- C jump around site 13 at Si(001)/SiO2 (model B, path S→Si⁴⁺→O, S on one O site, Si-O-Si = 138° and 131°, strain ε = -3.0%): r²SCAN (CP2K, on a learned potential's structure) formation energy relative to the atom in crystalline Si 3.55 eV, energy change in the hop 1.37 eV
- arsenic diffusion along the Si²⁺–O–Si⁴⁺ bridge (across site 5, ∠Si–O–Si = 130°) in Si(111)/SiO2 interface model A strained by +0.4%: HSE06 (CP2K, on a learned potential's structure) formation energy relative to the atom in crystalline Si 2.58 eV, energy change in the hop -0.131 eV